| Crystal | System | Theory | Remark | Change in the cell's dipole moment on adsorption (positive if its positive end points outward) [e Å] | Change in work function on adsorption [eV] | Zero-point correction to the adsorption energy [eV] | Harmonic entropy of adsorption (250 °C, 1 bar) [J/(mol K)] |
|---|---|---|---|---|---|---|---|
| pristine Co(0001) | bis(cyclopentadienyl)cobalt adsorbed, 0.84 nm² cell | r2SCAN+rVV10 | crowded by its periodic images; the adsorbed molecule has a nearly broken bond | 0.72 | -1.55 | -0.12 | -196 |